First-principles data

formula & space group & functional & incompressibility [GPa] \\
\hline
rhombohedral Ti3VC4 & R-3m & r2SCAN & 278 \\